optPBE-vdW run on TlI₃(001) in Pnma, No. 62, 14.4 Å film finished: theoretical band gap = 1.85 eV
BLYP run on Sr₂Ni₃Pd₃Sn in P1, No. 1 finished: theoretical band gap = 0.00 eV
HISS run on TiTa2W2Mo4 in C2/m finished: theoretical band gap = 0.00 eV
HSE03 run on VNiGa in P-6m2, (11-20) surface, 6.1 Å film finished: theoretical band gap = 0.00 eV
DFT-LDA run on Co3PtNi2 in C2/m, (100) surface, 11.4 Å film finished: theoretical band gap = 0.00 eV
HSEsol run on Mg₂Cd₄S₅Te in Cm, No. 8 finished: theoretical band gap = 1.66 eV
GGA-PBEsol run on Mg₄NiCu₂ in R3̄m, No. 166 finished: theoretical band gap = 0.00 eV
r2SCAN meta-GGA run on ordered Mg₀.₄Hg₀.₂Zn₀.₄Se(100) in I4̄m2, No. 119, 8.3 Å film finished: theoretical band gap = 1.73 eV
GGA-PBEsol run on BaMnFeP₂(100) in I4̄m2, No. 119, 7.6 Å film finished: theoretical band gap = 0.00 eV
HSE06 hybrid DFT run on HfNb₅C₄ in C2/m, No. 12 finished: theoretical band gap = 0.00 eV
HSE06 hybrid DFT run on Sr₃SSe₂ in P3̄m1, No. 164 finished: theoretical band gap = 3.14 eV
GGA-PBEsol run on YIrGe in Pnma, No. 62 finished: theoretical band gap = 0.00 eV
revTPSS run on K₂MgSnTe₄ in I4̄2m, No. 121 finished: theoretical band gap = 1.16 eV
HSE06 hybrid DFT run on MnFe₂Ni₂(110) in P4/mmm, No. 123, 3.5 Å film finished: theoretical band gap = 0.00 eV
HSE06 hybrid DFT run on Ta₂AlC MAX phase(101̄0) in P6₃/mmc, No. 194, 8.0 Å film finished: theoretical band gap = 0.00 eV [measured: bulk Ta2AlC (211 MAX phase, P63/mmc): band gap 0 eV (a metal, no gap)]
HSE06 hybrid DFT run on MgLa₂Y in I4̄m2, No. 119 finished: theoretical band gap = 0.00 eV